Computed values

HSE06 run on KNa2VO4, (100) film, about 14 Å thick (on the ordered crystal's own axes), with Se for the outermost O finished: electron affinity = 4.05 eV
TPSS run on In₂AlAs₂Sb(0 1 0) surface (Cm), 10.8 Å film finished: electron affinity = 3.99 eV
HSE06 run on RbK₄CuSb₂(112̄0) surface (R3̄m), 11.8 Å film finished: electron affinity = 1.94 eV
r2SCAN run on ceria (CeO₂) (Fm3̄m), (1 1 0) face, 9.5 Å film finished: electron affinity = 3.25 eV [experiment: CeO2 (Fm-3m): electron affinity = 4 eV (from conduction band minimum versus vacuum)]
HISS run on CoS₂O₆F₂ (cobalt(II) fluorosulfate) (P3̄), nanosheet, 2 layers finished: electron affinity = 2.57 eV
r2SCAN run on WSTe, nanosheet finished: electron affinity = 3.82 eV
r2SCAN+D3(BJ)-ATM run on MgZnTe₂(0 1 0) surface (Pna2₁), 17.7 Å film finished: electron affinity = 3.01 eV
PBEsol run on Hf₂ZrSe₆, nanosheet finished: electron affinity = 5.11 eV